First-principles data

harmonic transition-state theory on RPBE//rev-vdW-DF2 run on Mo(CH2CHCH2) + O → Mo(CH2CCH2) + OH reaction with all species adsorbed on Mo(111) finished: log10(kf/s⁻¹) at 200 °C, per site at unit coverages = 2.0, log10(kf/s⁻¹) at 300 °C, per site at unit coverages = 3.8, log10(kf/s⁻¹) at 400 °C, per site at unit coverages = 5.2, log10 of the site-normalized backward rate constant in s⁻¹ at unit coverages, 300 °C = 8.4
harmonic transition-state theory on RPBE//rev-vdW-DF2 run on elementary step CH2C(C)C* + * → CHC(C)C* + H* on Ru(10-15) finished: log₁₀ of the forward rate constant kf (s⁻¹) at 200 °C = 2.0, log₁₀ of the forward rate constant kf (s⁻¹) at 300 °C = 4.0, log₁₀ of the forward rate constant kf (s⁻¹) at 400 °C = 5.4, log10 of the site-normalized backward rate constant in s⁻¹ at unit coverages, 300 °C = 8.4